Computed values

Compound; Space group; System; Method; Remark; Surface energy [J/m²]; experiment
LiGa2Al; P4/mmm, tetragonal; (111)-oriented surface; r2SCAN; -; 0.68; -
RbAg3Au2; P6/mmm; (10-10) surface; r2SCAN; -; 0.66; -
HfAuSn; F-43m, cubic; (110)-oriented surface; r2SCAN; -; 0.78; -
Ga3GeO6; Ia-3, cubic; (211)-oriented surface; r2SCAN; perhaps lowered by a distortion; 0.09; -
Zn4Ga5Al3O16; R-3m, rhombohedral; (10-11)-oriented surface; r2SCAN; may be polar; 1.69; -
RbAgH3; I4/mmm, tetragonal; (100)-oriented surface; r2SCAN+rVV10; -; 0.23; -
BiCoSe; P213, cubic; (100)-oriented surface, spin polarisation off; r2SCAN+rVV10; -; 1.00; -
rock-salt zirconium carbide; Fm-3m, cubic; (100)-oriented surface; r2SCAN; -; 1.71; ZrC (Fm-3m): mean surface energy = 0.9 J/m²
TiTa4N6; P6322, hexagonal; (20-23)-oriented surface; PBEsol; -; 2.58; -
KSbO2; Pbcm, orthorhombic; (100)-oriented surface; r2SCAN+rVV10; -; 0.18; -
LiCu3; Pm-3m, cubic; (221)-oriented surface; r2SCAN; -; 1.38; -
ReRuAl; P4mm, tetragonal; (210)-oriented surface; PBEsol; -; 3.08; -
BeGeN2; P-4m2, tetragonal; (112)-oriented surface; r2SCAN+rVV10; -; 2.55; -
Cs6Ta5ReOCl2F32; P1, triclinic; (10-1)-oriented surface; r2SCAN+rVV10; -; 0.18; -
Pt2TiO6; P42/mnm, tetragonal; (110)-oriented surface; r2SCAN+U; -; 1.45; -
LaBiO2S; Cmcm, orthorhombic; (110)-oriented surface; r2SCAN; -; 0.80; -
LaPd4Ag; Cmmm, orthorhombic; (130)-oriented surface; r2SCAN; -; 1.32; -
Pb2ThS4; I-42d, tetragonal; (001)-oriented surface; r2SCAN; -; 0.40; -
CsNaY3(O2)F9; P-6m2, hexagonal; (10-11)-oriented surface; r2SCAN+rVV10; -; 0.78; -
Cs2Co2PtTe6; P21/c; (100) surface, no spin; PBEsol; -; 0.18; -
Mg4VO5; I4/mmm, tetragonal; (112)-oriented surface; r2SCAN+U; may be polar; 1.45; -
monoclinic dysprosium oxide; -; (40-1)-oriented surface; r2SCAN; -; 1.23; -
bismuth telluride; Fddd, orthorhombic; (010)-oriented surface; r2SCAN; -; 0.19; -
AlMo3O8; P-1, triclinic; (001)-oriented surface; r2SCAN; -; 1.21; -